{"compound": "LiSr3Be3B3O9F4", "space_group": "R3m, #160", "system": "S substitutional on F (3-fold site), 1-in-8 replacement", "method": "MS2", "remark": "doubtful: it includes the strain energy of another functional's geometry", "substitution energy [eV]": 6.93}
{"compound": "RbLiCrO4", "space_group": "P31c, #159", "system": "F substitutional on O (5-fold site), 12.5% F-doped", "method": "PBEsol+U", "net spin moment of the cell [μB]": 1, "largest spin moment on one atom [μB]": 1.170}
{"compound": "Hg2SeTe", "space_group": "I-42d", "system": "S substituting for Te, 1 in 8", "method": "r²SCAN", "substitution energy [eV]": 0.11}
{"compound": "ordered Mg0.25Zn0.75Pt", "space_group": "I4/mmm, #139", "system": "Cd substitutional on Zn (next to 4 Mg and 8 Pt), 1-in-15 replacement", "method": "HSE", "density of states within about 0.4 eV of the Fermi level [states/eV per atom]": 0.189}
{"compound": "Ni3Sn2Sb", "space_group": "Cmcm, #63", "method": "PET-OMat-S (machine-learned potential)", "energy of formation [eV per atom]": -0.27}
{"compound": "PtCu(110) surface", "space_group": "Pmc2_1, #26", "system": "t_film = 7.9 Å", "method": "CHGNet 0.3.0 (machine-learned potential)", "surface energy [J/m²]": 1.26}
{"compound": "CsCl-type YAl", "method": "GGA-PBEsol", "calculated band gap [eV]": 0.00}
{"compound": "Na3BS3", "space_group": "C2/c", "system": "neutral F interstitial, 28-atom cell, from the pure elements", "method": "SevenNet-l3i5 (machine-learned potential)", "defect formation energy [eV]": -2.53}